Calculated properties

According to HSE, a Si vacancy near the interface of nitrided SiO2 on the polar faces of 4H-SiC (3.2 Å from interface 1 into the 4H-SiC, Si-face (0001) 4H-SiC in contact with nitrided SiO2) (remark: one site in one model; one charge is only metastable; this method missed its lab check) has a trap energy E_T − E_V for the -3/-4 transition, with E_V of 4H-SiC of 3.24 eV.